DFT results

1. a single Ru adatom on W(100): r2SCAN+rVV10 (remark: the slab's magnetism may be an artefact) distance to the nearest W atom (at the easiest hop's saddle) 2.35 Å, height above the clean surface's outermost atom (at the easiest hop's saddle) 1.87 Å, Bader charge (at the easiest hop's saddle) -0.54 e, magnitude of its Hirshfeld spin moment (at the easiest hop's saddle) 0.80 μB